Calculated properties

r²SCAN predicts that Sc5SiSe4S (space group C2/m) (-2% (001) biaxial strain) has a lattice parameter along the a axis of 11.85 angstrom, a unit cell dimension b of 5.340 angstrom, a cell length c of 7.676 angstrom, a crystallographic density Dx of 4.319 g/cc, an average nearest-neighbour interatomic distance of 2.624 angstrom and a d_min(Si–first shell) of 2.631 angstrom.